Calculated properties

MgHf2N3 (P-3m1) was studied in DFT-r2SCAN, where its magnetic moment per atom equals 0.00 μB/atom.